{"formula": "reaction Ru(C6H6)(chd)* → Ru(cyclo[CCHCHCHCHCH])(chd)* + H* on Ru(0001) precovered with 7.5 O per nm²", "case": "1.59 nm² cell, chd: 1,3-cyclohexadiene", "xc": "optB88-vdW//rev-vdW-DF2", "remark": "the same calculation in rev-vdW-DF2 missed its lab check on clean surfaces' barriers; the barrier may be too high, as the path starts above the reactants' lowest state; any barrier to entering the layer is left out", "apparent activation barrier, referenced to the gas-phase reactant [eV]": -0.50}
{"formula": "elementary step N2H4* → 2 NH2* over Rh(111) in the presence of 1.3 coadsorbed acac ligands per nm²", "case": "1.57 nm² cell, acac: acetylacetonate", "xc": "rev-vdW-DF2", "remark": "this method missed its lab check on clean surfaces' barriers; any barrier to entering the layer is left out", "apparent activation barrier, referenced to the gas-phase reactant [eV]": -1.29}